Heusler LuPd2In (111) surface, outermost layer Pd, subsurface Lu | r2SCAN meta-GGA | work function 4.0 eV
Ca3Al2As4 (001) surface in C2/c, outermost layer half a plane of Ca, subsurface Al, from the bulk band edges | HSE06 hybrid DFT | ionization energy 4.0 eV
ZnO in P63mc, V migration by the interstitial mechanism, wurtzite, charge +3, unpaired electrons: 2 | HSE06 hybrid DFT (remark: In r2SCAN a form with the displaced host atom further from the guest, or the host further rearranged, lies up to 0.3 eV below the lowest compact form) | migration barrier (in all three dimensions) 1.27 eV
NiGe (31-2) surface in C2/m, outermost layer 2 Ge, subsurface Ni | r2SCAN meta-GGA | outer atoms move out from slab middle (Ge) 0.04 Å
Ta0.25Nb0.75Al3 in I4/mmm, random substitutional alloy | r2SCAN meta-GGA | formation energy -0.5 eV/atom
ZrO2 in P4_2/nmc, vacancy on the O sublattice (VO), in the growth that favours it most | r²SCAN with HSE06 band edges (remark: further charges may be stable) | formation energy with Fermi level in mid gap -2.44 eV
La4As2O3S6 (110) surface in Iba2, outermost layer S, subsurface As and S, from the bulk band edges | HSE06 hybrid DFT | electron affinity 3.2 eV
MoAl5 (11-20) surface in P6_322, outermost layer 3 Al, subsurface Mo2Al4 | r2SCAN meta-GGA | work function 4.2 eV
ScPdGa2 (010) surface in Cmcm, outermost layer Sc, subsurface 2 Ga | r2SCAN meta-GGA | work function 3.8 eV
Ta2N in P-31m, dilute La atom occupying a Ta lattice site (LaTa) | r2SCAN meta-GGA (remark: with a chemical potential of -0.39 eV for the replaced atom) | heat of solution from its element 2.75 eV
ZnAl2Te4 in I-4, Al antisite on the Zn site (AlZn) | HSE06 hybrid DFT | transition level above valence band (+1/-1) 2.15 eV | transition level below conduction band (+1/-1) 0.29 eV
Ta3SiN4 in Pm-3m, (310) surface, ending in Ta2N2 over TaSiN2 | r2SCAN meta-GGA | work function 3.8 eV
Cd0.639Pb0.361Se in P63mc, random alloy | r²SCAN+rVV10 (remark: The cell didn't keep the structure that is given, since its atoms moved up to 1.8 Å from their sites, so its values are those of a distorted form) | mean lengths of the given structures bonds (Cd–Se) 2.66 Å | mean lengths of the given structures bonds (Pb–Se) 2.99 Å
chalcopyrite TlCuS2 (110) surface in I-42d, outermost layer S, subsurface TlCu | r2SCAN meta-GGA | work function 5.0 eV
half-Heusler ErAuSn (311) surface in F-43m, outermost layer half a plane of Au, subsurface Er, from the bulk band edges | HSE06 hybrid DFT (remark: 4f levels left out) | ionization energy 3.1 eV
GaSe in P-6m2, N on Se's site, site 2i at 2/3 1/3 0.15 | r²SCAN+rVV10 with HSE06 band edges | zero phonon line (electron capture at charge 0) 1.66 eV | relaxation energy (electron capture at charge 0) 0.17 eV | mean phonon energy (electron capture at charge 0) 29 meV | lower bound on the Huang Rhys factor (electron capture at charge 0) 5.9 | classical barrier to nonradiative capture (electron capture at charge 0) 3.24 eV | emission peak if radiative (electron capture at charge 0) 1.49 eV
LaNbO4 in I41/a, interstitial H | r²SCAN with HSE06 band edges (remark: further charges may be stable) | zero phonon line (hole capture at charge -1) 3.53 eV | relaxation energy (hole capture at charge -1) 2.23 eV | emission peak if radiative (hole capture at charge -1) 1.30 eV | emission width at 300 K (hole capture at charge -1) 0.87 eV
zinc-blende GaAs in F-43m, Cu on Ga's site next to interstitial H | HSE06 hybrid DFT (remark: shallow levels aren't counted) | highest stable charge 0 e | lowest stable charge -1 e
painite (CaAl9ZrO15(BO3)), neutral vacancy on the O sublattice (VO), site 6h at 0.55 0.4 0.25, O-rich | r2SCAN meta-GGA | formation energy 7.0 eV
h-BN in P6_3/mmc, Ti in an interstitial position (Ti_i) | HSE06 hybrid DFT | zero phonon line (electron capture at charge +2) 3.94 eV | relaxation energy (electron capture at charge +2) 0.30 eV | mean phonon energy (electron capture at charge +2) 133 meV | lower bound on the Huang Rhys factor (electron capture at charge +2) 2.3 | classical barrier to nonradiative capture (electron capture at charge +2) 10.91 eV | emission peak if radiative (electron capture at charge +2) 3.64 eV
Fe0.5Mn0.5SiO3 in P2_1/c, random substitutional alloy | r²SCAN+U | mean sizes of spin moments in atomic spheres (Fe) 3.42 μB | mean sizes of spin moments in atomic spheres (Mn) 4.18 μB
YAM (Y4Al2O9), (011) slab, outermost layer O, subsurface O and Al, from the bulk band edges | r2SCAN meta-GGA | ionization energy 6.5 eV
BaSr2TiO5 in Immm, (001) surface, ending in Sr over 2 O, from the bulk band edges | r2SCAN meta-GGA | electron affinity -1.1 eV
zinc-blende MgSe in F-43m, N atom occupying a Se lattice site (NSe), in the growth that favours it most | r²SCAN+rVV10 with HSE06 band edges (remark: further charges may be stable) | formation energy with Fermi level at valence band top (charge +2) 2.46 eV | formation energy with Fermi level at valence band top (charge +1) 2.56 eV | formation energy with Fermi level at valence band top (charge 0) 2.38 eV | formation energy with Fermi level at valence band top (charge -1) 3.50 eV